Computed values

r2SCAN+rVV10 run on clean C54-TiSi2(001), Cl atom (in Cl2Sn; bonded to Sn, and to Ti of the surface; one of 2 alike) of reacted SnCl4 (split into Cl2Sn (on Si and Ti) and 2 × Cl (on Ti)), coverage 0.64 per nm² (remark: the thin slab distorts; the surface is metastable, as it has a lower form; other products may be lower) finished: bond length Cl-Sn = 2.81 Å, bond length Cl-Ti (to the surface) = 2.34 Å, height above the adsorbate-free surface's top heavy atom = 2.3 Å